Calculated properties

hybrid DFT (HSE06) run on rhombohedral KNbO3 in R3m, #160, gallium at the niobium position, 1-in-9 replacement finished: calculated widest gap near the Fermi level = 3.154 eV, calculated gap between filled and empty levels = 0.000 eV, net spin moment of the cell = 1.999 μB, largest spin moment on one atom = 0.105 μB